Calculations on Ru2Co2CuAl5 [P4/mmm] with SevenNet-l3i5 (machine-learned potential) yield a ΔH_f of -0.61 eV per atom.
Calculations on Sc4SbTe2S2 [C2/m] with SG4 yield a density of states N(E) averaged over approximately E_F ± 0.4 eV of 0.344 states/eV per atom.
With HSE06 hybrid DFT, we obtain for D019 MoIr3 (0001) (8.7 Å film) a density of states N(E) averaged over approximately E_F ± 0.2 eV of 0.513 states/eV per atom.
With HSE06 hybrid DFT, we obtain for SnTiF6 [C2/c] a theoretical maximum gap around the Fermi energy of 4.083 eV and a theoretical HOMO-LUMO energy gap ΔE_HL of 4.083 eV.